Computed values

Calculations on Sc2PBr2Cl (Pmmm) with PBE yield a density of electronic states g(E) within roughly 0.2 eV on either side of the Fermi level of 0.336 states/eV per atom.
With MACE-MPA-0 (machine-learned potential), we obtain for LaFe2P2 (I4/mmm) (at 2.5 GPa) an atomic volume of 15.3 Å3/atom.
Calculations on Mn2FePtNi12 (Pmmm) (-2% (010) biaxial strain) with PBEsol yield a spin polarization P close to the Fermi level of -23.15 %, a largest single-site spin moment (m_max) of 3.135 Bohr magnetons and an average of the two in-plane principal stresses (tension taken as positive) of -6.098 GPa.
With SevenNet-l3i5 (machine-learned potential), we obtain for rock-salt tin monosulfide (Fm-3m) a bulk modulus B0 of 58 GPa. In the lab, SnS (alpha) shows a bulk modulus of 36.6 GPa.
Calculations on CdZnSnO4 (Pmma) with HSE06@PBE yield a calculated minimum direct band gap of 1.957 eV.
With EAM (force field), we obtain for CoPt2Ni9 (P4/mmm) a bulk modulus B0 of 200 GPa.
With vdW-DF-cx, we obtain for Zn2STe (R3m) an atomic volume of 23.8 Å3/atom.
With PW91, we obtain for Ni3Zn2Al (P4/mmm) (remark: doubtful: it includes the strain energy of another functional's geometry) a formation energy of -0.39 eV atom⁻¹.